Simulation summary

r²SCAN gives a complex of Si-site P and a vacant Si site in 4H-SiC (P6₃mc) (4H polytype, charge 0, Cs symmetry, atom: the defect's P, with 4 C as neighbours) (remark: the ground state's spin is unsure) an on-site force constant (stiffest axis, with all other atoms held) of 31.3 eV/Å², an on-site force constant (middle axis, with all other atoms held) of 30.4 eV/Å² and an on-site force constant (softest axis, with all other atoms held) of 26.3 eV/Å².